Q: What does PBE+D3(BJ) give for a neutral tantalum-site vacancy (site 3 of 3) in MoTa<sub>3</sub>Se<sub>8</sub> [P1, #1] (24-atom supercell)?
A: The DOS near E<sub>F</sub> (about ±0.4 eV) is 0.497 states/eV per atom.